DFT-LDA predicts that TiNbAl6 in Cmmm has a mean density of states in a window of roughly ±0.4 eV centred on EF of 0.319 states/eV per atom and an enthalpy of mixing ΔH_mix from the I4/mmm end members NbAl3 and TiAl3 of 0.659 meV per atom.
vdW-DF-C09 gives Ga substituting for Al (next to 3 Ag, 6 Al and 3 Cu) in AgCu2Al2 in R3m (1 in 14) a mean density of states in a window of roughly ±0.4 eV centred on EF of 0.315 states/eV per atom.
DFT (PBEsol) predicts that neutral Hf on the Ga site (next to 6 Ga, 2 Hf and 4 Ti) in HfTiGa4 in I-4m2 (24-atom supercell) has a mean density of states in a window of roughly ±0.4 eV centred on EF of 0.452 states/eV per atom.
DFT (r2SCAN) gives PdAuAg6 in P4/mmm a mean density of states in a window of roughly ±0.4 eV centred on EF of 0.239 states/eV per atom.